First-principles data

Q: What does r²SCAN give for MgGa6 [P4/nbm, tetragonal]?
A: The N(E_F) is 0.31 per eV per atom.